Calculated properties

## intermetallic FeIr₂Pd (R-3m, #166)
r2SCAN meta-GGA results
E_form: -0.02 eV/atom

## intermetallic Sr₂MgPd₂Al (Ibam, #72)
r2SCAN meta-GGA results
E_form: -0.59 eV/atom

## CsYMnS3 (Cmcm)
r²SCAN+rVV10 results
E_form: -1.84 eV/atom

## Fr2MnH5 (I4mm)
r2SCAN meta-GGA results
E_form: -0.17 eV/atom

## olshanskyite (Ca₂[B₃O₃(OH)₆](OH)·3H₂O)
r2SCAN meta-GGA results
E_form: -1.77 eV/atom

## intermetallic Sc₃Rh₄ (R-3, #148)
r2SCAN meta-GGA results
E_form: -0.93 eV/atom

## YPuI4 (P2/m)
r²SCAN+rVV10 results
E_form: -1.40 eV/atom

## MgNb2Co3Sb3 (Cc)
r2SCAN meta-GGA results
E_form: -0.41 eV/atom

## Y12Cu5Al (Immm)
r2SCAN meta-GGA results
E_form: -0.18 eV/atom

## zirconium iron germanide (Zr₄Fe₄Ge₇) (I4/mmm, #139)
r2SCAN meta-GGA results
E_form: -0.51 eV/atom

## intermetallic Zr₁₀In₃Bi₃ (P-62m, #189)
r2SCAN meta-GGA results
E_form: -0.43 eV/atom

## intermetallic La₄Mg₃Fe₂ (P2/m, #10)
r2SCAN meta-GGA results
E_form: 0.04 eV/atom